Calculated properties

With PBEsol, we obtain for TiZr2Ru (I4/mmm) a resistivity at 300 K of 28.8 μΩ cm.
With HSE06, we obtain for ZrReSn2S8 (C2/m) an energy of formation of -0.63 eV per atom.
With GFN1-xTB (tight binding), we obtain for columbium (Nb) (+1% biaxial strain in the (001) plane) an energy relative to the unstrained cell of 1.755 meV/atom and a mean in-plane stress, positive in tension of 1.319 GPa.
Calculations on Mg3WAs3 (Cmcm) with PBEsol yield a volume of 19.6 Å³ per atom.
Calculations on Hf3NbPdIn (Pm) with PET-OMat-S (machine-learned potential) (remark: doubtful: the cell and its end members may not have kept one structure) yield an energy of mixing from Nb4PdIn and Hf4PdIn in the Cmmm structure of 31.62 meV/atom.
Calculations on CdGa2GeAs4 (I-42m) (on the lattice of CdGa2SnAs4) with LDA (remark: without LO-TO splitting) yield a top optical phonon of 247 cm⁻¹.
With PBEsol+D3, we obtain for Ag3SeF (R3) (remark: doubtful: it relaxed to a cell whose proportions differ from the given one's by over 8%) an energy of formation of -0.37 eV per atom.
Calculations on AgHg2InSe2S2 (Cm) with PBEsol yield a transverse speed of sound in a polycrystal of 1.432 km/s and an elastic Debye temperature of 161.9 K.
Calculations on Sr4As2O (I4mm) with r²SCAN yield a volume of 27.5 Å³ per atom.
Calculations on NaLuBi2O6 (R3) with r²SCAN+D3(BJ)-ATM yield a computed band gap of 1.13 eV.
With r²SCAN+D3(BJ), we obtain for H2Hg2O3 (P-3m1) a lowest optical phonon at the zone centre (negative if imaginary) of -187.7 cm⁻¹.
With rev-vdW-DF2, we obtain for HgSn2ZnTe4 (C2/m) a density of states within about 0.2 eV of the Fermi level of 0.385 states/eV per atom.